First-principles data

## ilmenite-type CaSnO3(01-12)/4H SiC(0001)A interface
r²SCAN+rVV10 with HSE06 band edges results
ΔEv (CaSnO3 relative to SiC): -2.58 eV
ΔEc (CaSnO3 relative to SiC): -0.921 eV

## R-3 La4Ti3O12(0001) on P42/mnm SnO2(101)
r²SCAN+rVV10 with HSE06 band edges results
ΔEv (La4Ti3O12 relative to SnO2): 0.900 eV
ΔEc (La4Ti3O12 relative to SnO2): 2.54 eV

## C2/c ZrMo2O8(20-1) on P63mc PbI2(0001)
r²SCAN+rVV10 with HSE06 band edges results
ΔEv (ZrMo2O8 relative to PbI2): -2.48 eV
ΔEc (ZrMo2O8 relative to PbI2): -0.352 eV

## PdSe2(001)/CaZrO3(010) interface
r²SCAN+rVV10 with HSE06 band edges results
ΔEv (PdSe2 relative to CaZrO3): 1.72 eV

## P-4m2 InGaAs2(100) [zincblende (110)] on Pa-3 MgTe2(110)
r²SCAN+rVV10 with HSE06 band edges results
ΔEv (InGaAs2 relative to MgTe2): 0.407 eV
ΔEc (InGaAs2 relative to MgTe2): -0.776 eV

## Fm-3m KCl(100) on P63/mmc BaAgP(10-10)
r²SCAN+rVV10 with HSE06 band edges results
ΔEv (KCl relative to BaAgP): -5.56 eV
ΔEc (KCl relative to BaAgP): 0.297 eV

## P-3m1 ZrSe2(0001) on P-3m1 MgAl2C2(0001)
r²SCAN+rVV10 with HSE06 band edges results
ΔEv (ZrSe2 relative to MgAl2C2): -0.494 eV
ΔEc (ZrSe2 relative to MgAl2C2): -2.17 eV

## NiPS3(001)/K3As(0001) interface
r²SCAN+rVV10 with HSE06 band edges results
ΔEv (NiPS3 relative to K3As): -1.69 eV
ΔEc (NiPS3 relative to K3As): 0.572 eV

## P2/c ZnWO4(010) on P42/mnm SnO2(100)
r²SCAN+rVV10 with HSE06 band edges results
ΔEv (ZnWO4 relative to SnO2): 0.0917 eV
ΔEc (ZnWO4 relative to SnO2): 1.59 eV

## R-3m CuGaO2(11-20) on Pnma TcP3(100)
r²SCAN+rVV10 with HSE06 band edges results
ΔEv (CuGaO2 relative to TcP3): -0.0713 eV
ΔEc (CuGaO2 relative to TcP3): 1.42 eV

## Cmc21 Ag5SbS4(010) on Pnma CsPbBr3(010)
r²SCAN+rVV10 with HSE06 band edges results
ΔEv (Ag5SbS4 relative to CsPbBr3): -0.0163 eV
ΔEc (Ag5SbS4 relative to CsPbBr3): -0.203 eV

## RbAgO(110)/Sb2S3(101) interface
r²SCAN+rVV10 with HSE06 band edges results
ΔEv (RbAgO relative to Sb2S3): 0.685 eV
ΔEc (RbAgO relative to Sb2S3): 1.78 eV

## Cs2PaF7(001)/NdN(100) interface
r²SCAN+rVV10 with HSE06 band edges results
remark: 4f levels left out
ΔEv (Cs2PaF7 relative to NdN): -5.36 eV
ΔEc (Cs2PaF7 relative to NdN): -0.00368 eV

## BiOF(001)/LiAlSi(100) interface
r²SCAN+rVV10 with HSE06 band edges results
ΔEv (BiOF relative to LiAlSi): -4.08 eV
ΔEc (BiOF relative to LiAlSi): -0.345 eV

## RbF(100)/CuInS2(101) interface
r²SCAN+rVV10 with HSE06 band edges results
ΔEv (RbF relative to CuInS2): -3.36 eV
ΔEc (RbF relative to CuInS2): 3.19 eV

## KYS2(10-14)/InP(110) interface
r²SCAN+rVV10 with HSE06 band edges results
ΔEv (KYS2 relative to InP): -1.41 eV
ΔEc (KYS2 relative to InP): 0.462 eV